First-principles data

[r2SCAN] rhombohedral W3CeRb2O12 [R-3m, rhombohedral]: ΔE_hull = 64 meV atom⁻¹, cohesive energy = 6.07 eV per atom, theoretical density = 5.95 g/cm3, DFT+SOC formation energy = -2.532 eV per atom
[r²SCAN+rVV10] C7H15N3O5 [P21]: m_e* = 8.90 m_e
[r²SCAN+U] Cs3RbPu2Br9 [C2/m]: spin polarization P of the electric current = 100 %
[r²SCAN+U] rhombohedral WAc2NaO6 [R-3, rhombohedral]: electric field gradient (EFG) V_zz at sodium nuclei = 0.84 ×10²¹ V/m², quadrupole asymmetry parameter for sodium = 0.00, magnitude of C_Q(Na) = 2.10 MHz, highest ν_NQR(Na) = 1.05 MHz, electric field gradient (EFG) V_zz at actinium nuclei = 22.6 ×10²¹ V/m², quadrupole asymmetry parameter for actinium = 0.00
[r²SCAN+rVV10] trigonal Sr2RaAs2 [P-3m1, trigonal]: computed band gap = 1.7 eV
[r²SCAN+rVV10] monoclinic Th3BSe2 [C2/m, monoclinic]: bare conduction-electron plasma energy E_p = 3.01 eV, lowest of the three principal unscreened plasma energies = 2.06 eV, lowest plasmon energy = 13.53 eV, solar absorptance of an opaque sample = 51 %, visible transmittance T_vis at a film thickness of 10 nm = 47 %, hyperbolic window width = 0.00 eV
[r2SCAN] LaAgZn2 [F-43m]: PDOS(E_F) of lanthanum 5d orbitals per eV per atom of La = 0.79, PDOS(E_F) of lanthanum 4f orbitals per eV per atom of La = 0.088, PDOS(E_F) of silver 4d orbitals per eV per atom of Ag = 0.039, PDOS(E_F) of zinc 3d orbitals per eV per atom of Zn = 0.006
[r²SCAN+U] FeAl2(PO4)3 [P1]: number of 3d electrons per iron atom in filled states = 5.7, occupied Fe 3d band center relative to the valence band maximum = -5.03 eV, number of 3p electrons per aluminum atom in filled states = 0.7, occupied Al 3p band center relative to the valence band maximum = -4.47 eV, number of 3p electrons per phosphorus atom in filled states = 1.0, occupied P 3p band center relative to the valence band maximum = -5.11 eV
[r2SCAN] orthorhombic KVO6S [P212121, orthorhombic]: magnitude of C_Q(V) = 5.17 MHz, highest ν_NQR(V) = 1.09 MHz, electric field gradient (EFG) V_zz at sulfur nuclei = 3.23 ×10²¹ V/m², quadrupole asymmetry parameter for sulfur = 0.99, magnitude of C_Q(S) = 5.41 MHz, highest ν_NQR(S) = 3.12 MHz
[r2SCAN] tetragonal AlZnPt2 [I4/mmm, tetragonal]: PDOS(E_F) of platinum 5d orbitals per eV per atom of Pt = 0.15, PDOS(E_F) of zinc 3d orbitals per eV per atom of Zn = 0.007, PDOS(E_F) of aluminum 3p orbitals per eV per atom of Al = 0.26
[r2SCAN] La2Ru2Si2B [C2/m]: average La Bader charge = 1.55 e, average Ru Bader charge = -1.10 e, average Si Bader charge = -0.21 e, average B Bader charge = -0.47 e
[r2SCAN] La2FeGa6 [Fm-3m]: C11 = 154 GPa, C12 = 37.1 GPa, C44 = 33.0 GPa
[r2SCAN] Ti8Rh7Al15 [Imm2]: formation energy = -0.8 eV per atom
[r²SCAN+rVV10] orthorhombic CdYbBaSbP [Cmc21, orthorhombic]: average Ba Bader charge = 1.30 e, average Yb Bader charge = 1.39 e, average Cd Bader charge = 0.16 e, average Sb Bader charge = -1.27 e, average P Bader charge = -1.59 e
[r2SCAN] PaAs2 [P4/nmm]: PDOS(E_F) of protactinium 6d orbitals per eV per atom of Pa = 0.25, PDOS(E_F) of protactinium 5f orbitals per eV per atom of Pa = 1.24, PDOS(E_F) of arsenic 4s orbitals per eV per atom of As = 0.010, PDOS(E_F) of arsenic 4p orbitals per eV per atom of As = 0.14
[r²SCAN+rVV10] monoclinic NaSb2 [C2/m, monoclinic]: hole effective mass along a direction 23° from [101] = 0.11 m_e, hole effective mass along the b axis = 0.47 m_e, hole effective mass along a direction 15° from [10−1] = 0.92 m_e